DFT results

- K5V3F20 (P21/c): HSE06 calculated energy gap 3.51 eV
- K₂PdBr₆ (I4/m): r²SCAN+rVV10 calculated energy gap 0.92 eV
- MgNb₂O₄ (Pm): HSE06 calculated energy gap 2.14 eV
- Nb₃Co₂B₆ (C2/m): r2SCAN formation energy from the elements -0.65 eV/atom
- beta-InCl: HSE06 calculated energy gap 2.32 eV
- AgPb₂InS₄ (P2/m): r²SCAN+rVV10 total magnetic moment per atom 0.00 μB per atom
- BaHg₂Tl₂ (I4/mmm): r2SCAN total magnetic moment per atom 0.00 μB per atom
- SrAu₂Bi₂ (P2₁/m): PBE formation energy from the elements -0.46 eV/atom